Calculated properties

crystal & symmetry & theory & remark & net magnetic moment [μB per atom] \\
\hline
MnCd$_{15}$Sn$_{16}$As$_{24}$P$_8$ & #1 & r2SCAN+rVV10 & - & 0.00 \\
Pb4Sn11MoTe16 & I4/mmm & r2SCAN+rVV10 & the magnetic order is undecided & 0.12 \\
Sc$_{15}$InTa$_{16}$O$_{64}$ & #5 & r2SCAN & - & 0.00 \\
double perovskite LiLa$_2$ReO$_6$ & - & r2SCAN+rVV10 & - & 0.00 \\
Ce$_2$Ni$_4$Ga$_3$ & #64 & r2SCAN & - & 0.00 \\
Sr$_7$MgTa$_{16}$O$_{48}$ & #8 & r2SCANh & - & 0.00 \\
Sc$_5$SbS$_4$ & #71 & r2SCAN & - & 0.00 \\
Cr47C48S & P-62m & PBEsol & - & 0.00 \\